Computed values

Q: What does r²SCAN give for the (100) surface of KLaHf2O6 (I-42m) (5.7 Å film)?
A: The surface energy σ is 1.1 J m-2.

Task: estimate the TPSS result for Mn_Ta in AsSiTa (P4/nmm) (site fraction 1/8).
Answer: D(E) averaged from about 0.4 eV below to about 0.4 eV above EF 0.263 states/eV per atom, degree of spin polarisation around EF 2.29 %, net spin magnetic moment per cell 2.463 μ_B and maximum atom-resolved spin moment 2.613 μ_B